Simulation summary

At the r²SCAN+rVV10 with HSE06 band edges level, Ta(100) on top of HfGeO4(001) (remark: this method failed a lab check: a barrier's change between two metals on one substrate) shows a φ_Bn of 0.882 eV and a φ_Bp of 5.36 eV. According to r²SCAN+rVV10 with HSE06 band edges, Fe(100) on top of HfPdSn(100) (remark: this method failed a lab check: a barrier's change between two metals on one substrate) has a φ_Bn of 0.320 eV and a φ_Bp of 0.261 eV.